{"compound": "Rh(CH2CHCH2)(CO) adsorbed on Si-terminated MnP-type RhSi(011) (axes b < a < c) precovered with 15.2 Si per nm²", "system": "1.58 nm² cell", "method": "r2SCAN+rVV10//rev-vdW-DF2", "remark": "the same calculation in rev-vdW-DF2 missed its lab check on clean surfaces", "formation energy (against Rh(s), CH4(g), H2O(g) and H2(g)) [eV]": 3.91}
{"compound": "Ti_Ga-substituted α-Ga2O3 (R-3c) at an Ti fraction of 1.56% on the Ga site, 6.5×10²⁰ cm⁻³", "system": "periodic array of neutral dopants, undoped r2SCAN lattice, site symmetry 1, no SOC", "method": "TASK on r2SCAN geometries", "remark": "not checked against measurements; another form is close in energy, and other methods may prefer it", "band velocity relative to the undoped band's (corrected for the array's band folding, conduction band, at the level that one electron per dopant would reach)": 0.98, "spectral weight kept by the unfolded band (conduction band, at the level that one electron per dopant would reach) [%]": 97, "share of the band on Ti (conduction band, at the level that one electron per dopant would reach) [%]": 1.1, "share of the band on the replaced atom before doping (conduction band, at the level that one electron per dopant would reach) [%]": 0.9}
{"compound": "Al2SbAs", "space_group": "P-4m2, #115", "system": "Ge on the Al site (GeAl), ordered structure, atoms exchanged with the bulk elements", "method": "HSE06", "remark": "not checked against measurements", "formation energy with Fermi level in mid gap [eV]": 1.20, "most stable charge with Fermi level in mid gap [e]": 1, "formation energy with Fermi level at valence band top (charge +1) [eV]": 0.53, "formation energy with Fermi level at valence band top (charge 0) [eV]": 1.83}
{"compound": "a-Al2O3 on a-In3GaZn2O8", "system": "In atom (bonded to 4 O at 2.06 to 2.22 Å and 1 N at 2.16 Å; bonded to the added N; 6.4 Å into the amorphous In3GaZn2O8 from the interface) at an O vacancy with added N (charge -1; 6.8 Å into the amorphous In3GaZn2O8 from the interface) in a stack", "method": "r2SCAN ΔSCF on HSE06 geometries", "remark": "atoms' shifts narrowly missed their lab check; one small model of the interface; includes a wider rearrangement of the stack", "core-level In 3d binding-energy shift (relative to the same atom without the defect) [eV]": -0.25}